According to DFT-HSE06, a B interstitial (B_{i}) in glassy Nb28.57O71.43 (remark: this method failed its lab check; a learned potential made the glass; the carrier often lies away from the defect) has a site-to-site standard deviation of the ε(+3/+2) transition level relative to the valence band maximum of 0.16 eV, a site-to-site standard deviation of the ε(+2/+1) transition level relative to the valence band maximum of 0.16 eV and a site-to-site standard deviation of the ε(+3/+1) transition level relative to the valence band maximum of 0.11 eV.
According to DFT-HSE06, a Ca interstitial (Ca_{i}) in glassy Al25Hf12.5O62.5 (remark: this method failed its lab check; a learned potential made the glass; the carrier often lies away from the defect) has a site-to-site standard deviation of the ε(+2/0) transition level relative to the valence band maximum of 0.16 eV.
At the DFT-HSE06 level, a Co interstitial (Co_{i}) in glassy Ta28.57O71.43 (remark: this method failed its lab check; a learned potential made the glass) shows a site-to-site standard deviation of the ε(+3/+2) transition level relative to the valence band maximum of 0.18 eV, a site-to-site standard deviation of the ε(+2/+1) transition level relative to the valence band maximum of 0.26 eV and a site-to-site standard deviation of the ε(+1/0) transition level relative to the valence band maximum of 0.11 eV.
According to DFT-HSE06, a N vacancy (V_{N}) in glassy Hf18.18Si18.18N18.18O45.45 (remark: this method failed its lab check in oxides; a learned potential made the glass) has a site-to-site standard deviation of the ε(+2/+1) transition level relative to the valence band maximum of 0.50 eV.